formula; symmetry; system; method; remark; surface energy [J/m2]
SmTlS2; R-3m; (11-20) surface, 6.1 Å film; DFT-PBEsol; -; 0.68
(001)-oriented CrRh2 surface; I41/amd, No. 141; 22.6 Å film; PET-OMat-S (machine-learned potential); -; 2.52
(010)-oriented LuYO4 surface; Cm, No. 8; 3.6 Å film; DFT-PBEsol; -; 1.28
(110)-oriented Nb4Mo surface; I4/m, No. 87; 20.6 Å film; DFT-HSE06; doubtful: it includes the strain energy of another functional's geometry; 2.52
Pb4SnTe5; Immm; (100) surface, 9.1 Å film; DFT (LDA); doubtful: it includes the strain energy of another functional's geometry; 0.41
LaY5Sb6; C2/m; (010) surface, 6.5 Å film; DFT (LDA); doubtful: it includes the strain energy of another functional's geometry; 1.34
(0001)-oriented Fe4CoGa2 surface; R-3m, No. 166; 11.6 Å film; DFT-HSE06; doubtful: it includes the strain energy of another functional's geometry; 2.34
(11-20)-oriented B4P2AsSb surface; R3m, No. 160; 5.1 Å film; r2SCAN+D4; -; 1.64
(10-10)-oriented beta-niobium subcarbide surface; -; 6.2 Å film; rev-vdW-DF2; doubtful: it includes the strain energy of another functional's geometry; 3.26
(100)-oriented Pt2GeSi surface; Pmma, No. 51; 7.3 Å film; SevenNet-l3i5 (machine-learned potential); -; 0.67
OsGa2; Fddd; (001) surface, 4.3 Å film; WC; doubtful: it includes the strain energy of another functional's geometry; 1.92
(110)-oriented La5PtZn4 surface; P4/mmm, No. 123; 7.8 Å film; PET-OMAD-S (machine-learned potential); doubtful: the cells may differ in a second way, such as a distortion that only some of them made, so their differences needn't come from the stated change; 0.73